{"formula": "SiC", "sg": "P63mc", "case": "double Shockley stacking fault (6,2) on (0001), 4H polytype, Zhdanov numbers counted towards the Si face", "xc": "r2SCAN", "remark": "not checked against measurements", "planar fault energy [mJ/m²]": -0.1}